First-principles data

formula & space group & system & functional & remark & result \\
\hline
Ta4N3 & I4/mmm & interstitial Nb, vacancy-ordered rock-salt structure & PBEsol on r2SCAN geometries & not checked against measurements & solution energy of Nb relative to bulk Nb 8.76 eV \\
an extra P atom in amorphous NbN & - & relaxed from the largest voids, mean over sites & r2SCAN & not checked against measurements; a learned potential made the glass; the glass settled further at some sites & solution energy relative to bulk P 0.76 eV \\